1. GeSi7C8 [P3m1], ε_[0001] = +1%, uniaxial: r2SCAN electron band mass 0.36 m_e
2. Mg2Zn2S3Se [P3m1], (10-10) biaxial strain, ε = +0.8%: BLYP+D3 electron band mass 0.20 m_e
3. ZrSi5N8 [Pm], at the lattice parameters of GeSi5N8: GFN1-xTB (tight binding) (remark: doubtful) electron band mass 6.71 m_e
4. Ba2SeI2 [Ibam]: PBE (remark: doubtful) electron band mass 0.63 m_e
5. Hf2SnSiO8 [I-4m2], (110) biaxial strain, ε = -1.5%: PBEsol electron band mass 0.54 m_e
6. polar orthorhombic ZrO2, (001) biaxial strain, ε = -1%: LDA (remark: doubtful) electron band mass 1.19 m_e
7. Ga2InN3 [R3], +1.6% strain along the [0001] axis, no transverse cell relaxation: r2SCAN electron band mass 0.11 m_e
8. Na2BiSbO6 [R3], (0001) biaxial strain, ε = -1%: r2SCAN electron band mass 0.46 m_e
9. LuLaTa2O8 [P2]: PBE electron band mass 1.84 m_e
10. rocksalt PbSe [Fm-3m], (111) biaxial strain, ε = +2%: PBE (remark: doubtful: the gap is so narrow that the bands may be inverted) electron band mass 0.14 m_e [experiment: unstrained PbSe (Fm-3m): electron mass = 0.07 m_e (300 K)]
11. YAlO3 [I4/mcm]: mBJ electron band mass 0.74 m_e
12. YGaP2 [P3m1]: PBE electron band mass 0.10 m_e